Calculated properties

| Formula | Symmetry | Functional | Remark | Result |
|---|---|---|---|---|
| monoclinic cobalt gallium oxide (Co₂Ga₄O₉) | #12 | r²SCAN+U | - | elongation ratio of the Wulff shape 1.15; flatness of the equilibrium crystal habit 1.44; surface area fraction of the dominant form on the equilibrium crystal shape 34 %; Wulff-shape surface energy Σγ_hkl A_hkl/ΣA_hkl 1.25 J/m²; ΔE_f (5 nm particle) -1.707 eV atom⁻¹; sphericity Ψ of the equilibrium particle shape 0.85 |
| Sc4Hf3Zr2C6N2HF | R3m | DFT (r2SCAN) | - | elongation ratio of the Wulff shape 1; flatness of the equilibrium crystal habit 11.19; surface area fraction of the dominant form on the equilibrium crystal shape 83 %; Wulff-shape surface energy Σγ_hkl A_hkl/ΣA_hkl 0.39 J/m²; sphericity Ψ of the equilibrium particle shape 0.40 |
| trigonal copper telluride (CuTe) | #156 | r²SCAN+D4 | with most of the surface rearranged | elongation ratio of the Wulff shape 1 |
| orthorhombic Mn-Fe-Rh-Hg compound Mn₂Fe₂Rh₅Hg₃ | #67 | DFT (r2SCAN) | - | elongation ratio of the Wulff shape 1.01; flatness of the equilibrium crystal habit 4.04; surface area fraction of the dominant form on the equilibrium crystal shape 68 %; Wulff-shape surface energy Σγ_hkl A_hkl/ΣA_hkl 0.73 J/m²; ΔE_f (5 nm particle) -0.081 eV atom⁻¹; sphericity Ψ of the equilibrium particle shape 0.67 |
| hexagonal Ti₆BAs₂ | #189 | DFT (r2SCAN) | - | elongation ratio of the Wulff shape 1.06; flatness of the equilibrium crystal habit 1; surface area fraction of the dominant form on the equilibrium crystal shape 41 %; Wulff-shape surface energy Σγ_hkl A_hkl/ΣA_hkl 2.17 J/m²; ΔE_f (5 nm particle) -0.636 eV atom⁻¹; sphericity Ψ of the equilibrium particle shape 0.97 |
| tetragonal mercury cadmium oxide (HgCd₄O₅) | #87 | DFT (r2SCAN) | - | elongation ratio of the Wulff shape 1.05; flatness of the equilibrium crystal habit 1; Wulff-shape surface energy Σγ_hkl A_hkl/ΣA_hkl 0.64 J/m²; ΔE_f (5 nm particle) -0.972 eV atom⁻¹; sphericity Ψ of the equilibrium particle shape 0.81; area fraction of {001} facets in the Wulff shape 31 % |
| orthorhombic scandium germanide (Sc₁₃Ge₁₆) | #65 | DFT (r2SCAN) | - | elongation ratio of the Wulff shape 1.06; surface area fraction of the dominant form on the equilibrium crystal shape 94 % |
| rhombohedral strontium nickel oxide (SrNiO₃) | #166 | r²SCAN+U | - | elongation ratio of the Wulff shape 1.76; flatness of the equilibrium crystal habit 1; surface area fraction of the dominant form on the equilibrium crystal shape 61 %; Wulff-shape surface energy Σγ_hkl A_hkl/ΣA_hkl 1.01 J/m²; ΔE_f (5 nm particle) -1.708 eV atom⁻¹; sphericity Ψ of the equilibrium particle shape 0.89 |
| Li7SrCo10Al12 | Amm2 | DFT (r2SCAN) | - | elongation ratio of the Wulff shape 1.01; flatness of the equilibrium crystal habit 3.44; surface area fraction of the dominant form on the equilibrium crystal shape 63 %; Wulff-shape surface energy Σγ_hkl A_hkl/ΣA_hkl 0.77 J/m²; ΔE_f (5 nm particle) -0.211 eV atom⁻¹; sphericity Ψ of the equilibrium particle shape 0.70 |
| tetragonal K₃NaIr₈Zn₄Ge₈ | #99 | r²SCAN+rVV10 | - | elongation ratio of the Wulff shape 1; flatness of the equilibrium crystal habit 4.71; surface area fraction of the dominant form on the equilibrium crystal shape 70 %; Wulff-shape surface energy Σγ_hkl A_hkl/ΣA_hkl 0.44 J/m²; ΔE_f (5 nm particle) -0.075 eV atom⁻¹; sphericity Ψ of the equilibrium particle shape 0.64 |
| trigonal potassium neodymium telluride (K₂Nd₁₈Te₂₁) | #147 | r²SCAN+rVV10 | - | elongation ratio of the Wulff shape 1; flatness of the equilibrium crystal habit 1; Wulff-shape surface energy Σγ_hkl A_hkl/ΣA_hkl 0.53 J/m²; ΔE_f (5 nm particle) -1.535 eV atom⁻¹ |
| orthorhombic Ti-Ta-W-Hg compound TiTa₂W₅Hg | #63 | DFT (r2SCAN) | - | elongation ratio of the Wulff shape 1.01; flatness of the equilibrium crystal habit 5.46; surface area fraction of the dominant form on the equilibrium crystal shape 74 %; Wulff-shape surface energy Σγ_hkl A_hkl/ΣA_hkl 1.09 J/m²; ΔE_f (5 nm particle) 0.165 eV atom⁻¹; sphericity Ψ of the equilibrium particle shape 0.59 |